According to r2SCAN, IrZn6 (Fm-3m) has a formation energy of -0.16 eV atom⁻¹. At the r²SCAN+rVV10 level, trigonal strontium yttrium indium chloride (SrYInCl6) (P-31c) shows an electron DOS mass mde of 3.4 m_e, a conduction band effective density of states Nc at 300 K of 1.6e+20 per cm³, an energy separation to the next conduction band of 0.05 eV, a valence-band hole effective mass of 1.1 m_e, a valence band DOS mass of 1.0 m_e and a valence band effective density of states Nv at 300 K of 2.6e+19 per cm³. According to r2SCAN, BiRuSbO6 (P-31c) has a pressure coefficient of the band gap dE_g/dP of -5.3 meV/GPa, a calculated volume deformation potential of the band gap aV of 0.73 eV, a calculated volume deformation potential of the minimum direct band gap of 0.72 eV, a logarithmic derivative of the magnetic moment with respect to volume of 0.31 and an incompressibility K of 138 GPa. At the r2SCAN level, AgPdPtF6 (P42nm) shows a saturation magnetization of 0.087 T. At the r²SCAN+rVV10 level, monoclinic tin niobium telluride (SnNb2Te4) (P21/c) shows a Pugh ratio (K/G) of 1.62, a longitudinal wave velocity of 3.15 km s⁻¹, a shear sound velocity of 1.83 km s⁻¹, an average acoustic velocity of 2.03 km s⁻¹, a ΘD of 199 K and a minimum lattice thermal conductivity κ_min of 0.41 W/(m K). At the r²SCAN+U level, rhombohedral praseodymium uranium oxide (PrUO4) (R-3m) shows a volume per atom of 13.8 Å³ per atom. At the r2SCAN level, trigonal lanthanum copper indium oxide (LaCu2InO4) (P-3m1) shows a stiffness coefficient c11 of 145 GPa, a stiffness coefficient c12 of 80.5 GPa, a stiffness coefficient c13 of 93.8 GPa, a stiffness coefficient c33 of 252 GPa, a stiffness coefficient c44 of 10.9 GPa and a stiffness coefficient c14 of -2.6 GPa. According to r2SCAN, tetragonal La2Ag4InSn3 intermetallic (P-4m2) has a minimum silver–tin bond distance d_min of 2.66 Å, a minimum silver–indium bond distance d_min of 2.81 Å and a minimum lanthanum–tin bond distance d_min of 3.45 Å. According to r²SCAN+U+rVV10, tetragonal thallium mercury vanadium chloride (Tl2HgVCl6) (I4/m) has a saturation magnetization of 0.14 T. According to r2SCAN, tetragonal Ti2Fe3Al intermetallic (P4/mmm) has a minimum titanium–iron bond distance d_min of 2.49 Å and a minimum iron–aluminum bond distance d_min of 2.51 Å. At the r2SCAN level, monoclinic Ge1 Hf1 Na2 Se4 (P2/m) shows a hafnium 5d occupation number per atom of 2.6, a germanium 4s occupation number per atom of 1.9, a Ge 4s-band center vs. VBM (occupied states) of -6.60 eV, a germanium 4p occupation number per atom of 1.8, a selenium 4p occupation number per atom of 4.8 and a Se 4p-band center vs. VBM (occupied states) of -2.99 eV. At the r²SCAN+rVV10 level, Pd2VSe6 (C2/m) shows a Bader volume averaged over Pd sites of 15.4 Å3, a Bader volume averaged over V sites of 10.3 Å3 and a Bader volume averaged over Se sites of 23.8 Å3. According to r2SCAN, Ba7Hf(BO3)6 (R-3) has an E above hull of 0.0 meV/atom, an E_coh of 6.50 eV atom⁻¹, a ρ of 5.14 g/cm3 and an E_form (SOC) of -3.099 eV atom⁻¹. At the r²SCAN+U level, monoclinic lithium chromium protactinium oxide (Li2Cr2PaO7) (Cm) shows an oxygen 2p occupation number per atom of 4.9 and an O 2p-band center vs. VBM (occupied states) of -3.70 eV. At the r²SCAN+rVV10 shifted to the HSE06 gap level, C16H22La2O14P4 (P-1) shows a refractive index at 589 nm at 63° to the c axis of 1.62, a refractive index n at 27° from [100] (λ = 589 nm) of 1.79 and a refractive index at 589 nm at 29° to the c axis of 1.85. At the r²SCAN+U shifted to the HSE06 gap level, monoclinic As3 Co3 H2 Na1 O12 (C2/c) shows a photon energy hν at the 1 per micron onset of direct absorption of 4.63 eV, a calculated onset energy in excess of the band gap Eg of 0.69 eV, a photon energy hν at the 10 per micron onset of direct absorption of 5.59 eV, a direct optical absorption coefficient α at λ = 589 nm of 0.00 per μm and an ideal solar conversion efficiency of a 0.5 micron thick PV cell without phonon-assisted absorption of 0.0 %.